Computed values

HgCuC2O6 [#148] was studied in GGA-PBE, where its density equals 5.685 g cm⁻³, its ⟨dNN⟩ equals 1.493 angstrom, its a equals 4.890 angstrom, its unit cell dimension c equals 16.25 angstrom and its ⟨d⟩ from the Cu site to its 6 NNs equals 2.129 angstrom.

Within GGA-PBEsol, FeCoPt [#156] is found to have a density of 13.63 g cm⁻³, a ⟨dNN⟩ of 2.489 angstrom, an a of 2.652 angstrom, a unit cell dimension c of 6.199 angstrom and a ⟨d⟩ from the Pt site to its 12 NNs of 2.653 angstrom.